DFT results

When BaAg2TiSSe3 (Cm, No. 8) is calculated with HSE06 hybrid DFT, the strong-absorption onset (α = 10 μm⁻¹) is 2.066 eV, the reflectivity at 589 nm is 27.77 %, the index of refraction n for 589 nm light is 3.132, the extinction coefficient k at 589 nm is 0.520, the index of refraction n for 193 nm light is 1.987 and the extinction coefficient k at 193 nm is 1.312.
When Al2B6N5P3 (P3m1, No. 156) (uniaxially strained by -2% along [1-100]) is calculated with r2SCAN meta-GGA, the strong-absorption onset (α = 10 μm⁻¹) is 3.718 eV, the reflectivity at 589 nm is 21.42 %, the index of refraction n for 589 nm light is 2.723, the extinction coefficient k at 589 nm is 0.023, the index of refraction n for 193 nm light is 3.055 and the extinction coefficient k at 193 nm is 1.374.
We ran AK13 on GeF4 (I-43m, No. 217) (at p = 2 GPa) and found that its strong-absorption onset (α = 10 μm⁻¹) is 7.874 eV, its reflectivity at 589 nm is 2.212 %, its index of refraction n for 589 nm light is 1.349, its extinction coefficient k at 589 nm is 0.000, its index of refraction n for 193 nm light is 1.446 and its extinction coefficient k at 193 nm is 0.000.
When Xe (Im-3m, No. 229) (at p = 1 GPa) is calculated with rVV10, the strong-absorption onset (α = 10 μm⁻¹) is 6.735 eV, the reflectivity at 589 nm is 7.751 %, the index of refraction n for 589 nm light is 1.772, the extinction coefficient k at 589 nm is 0.000, the index of refraction n for 193 nm light is 2.306 and the extinction coefficient k at 193 nm is 0.115. Experimentally, Xe (solid, Fm-3m) at ambient pressure has a refractive index of 1.443 (at 546.1 nm, solid at the triple point).